Calculated properties

gaseous CuCp(PF3), name: (cyclopentadienyl)(trifluorophosphine)copper by ωB97X-D3(BJ) => Cu-C distance (center to ligand) 2.185 Å, Cu-P distance 2.073 Å, Cp-Cu-P angle 179 degrees
gas-phase ligand exchange Cu(iPr-amd) + Zn(C2H5)2 → Cu(C2H5) + Zn(iPr-amd)(C2H5), iPr-amd: N,N'-diisopropylacetamidinate by ωB97X-D3(BJ) => Cu-C distance (new bond in the first product) 1.92 Å, Cu-C Mayer bond order (new bond in the first product) 1.09, Hirshfeld charge on the Cu in the first product 0.26 e, Zn-N distance (new bond in the second product) 2.03 Å, Zn-N Mayer bond order (new bond in the second product) 0.99, Hirshfeld charge on the Zn in the second product 0.48 e